Computed values

α-quartz silica, Hf substitutional on Si neighboring K in an interstitial position, charge +1, atom: K with 8 O at 2.42 to 2.98 Å and 3 Si at 2.96 to 3.09 Å, part of the defect / PBEsol ΔSCF on r2SCAN geometries (remark: such values missed their lab check, which had only other elements) / core-level K 2p binding-energy shift (relative to interstitial K at charge +1) -0.11 eV